Computed values

With rVV10, we obtain for WS2 in P63mc a lowest optical phonon at the zone centre (negative if imaginary) of 26.21 cm⁻¹.
Calculations on Mo5W in P-3m1, no. 164 with PBEsol yield a volume of 15.4 Å³ per atom.
With r²SCAN+rVV10, we obtain for alpha′-InAg3 in Pm-3m, no. 221 ([110], [001] shear strain component = +3.6%) a density of states within about 0.2 eV of the Fermi level of 0.284 states/eV per atom, a mean Fermi velocity of 12.75 10⁵ m/s and a shear stress of 1.155 GPa.
With LDA, we obtain for B82-AlZr2 in P63/mmc, no. 194 a density of states within about 0.2 eV of the Fermi level of 0.905 states/eV per atom.
Calculations on Mg3STe2 in P-3m1 with PBEsol (remark: without LO-TO splitting) yield a top optical phonon of 302 cm⁻¹.
With MS1, we obtain for AuFrS in Cmcm, no. 63 a calculated smallest direct gap of 1.419 eV.
With MACE-MPA-0 (machine-learned potential), we obtain for AuNiAg4 in P4/mmm, no. 123 (fixed Rh4NiAu cell) a lowest optical phonon at the zone centre (negative if imaginary) of 68.86 cm⁻¹.
With PBEsol, we obtain for Cu3Se2 in R32 a resistivity at 300 K of 89.1 μΩ cm.
Calculations on BaO3 in Aea2 (at 10 GPa) with PBE0+SOC (remark: without LO-TO splitting) yield a top optical phonon of 1007 cm⁻¹.
With BLYP, we obtain for KBr2 in C2/m, no. 12 (remark: doubtful) a volume of 46.3 Å³ per atom.
With PET-MAD-S 1.6 (machine-learned potential), we obtain for ordered In0.4Al0.6As in I-4m2, no. 119 (pressurized to 4 GPa) a lowest optical phonon at the zone centre (negative if imaginary) of 46.78 cm⁻¹.
With HSE06, we obtain for Ag4In in I4/m a density of states within about 0.4 eV of the Fermi level of 0.246 states/eV per atom.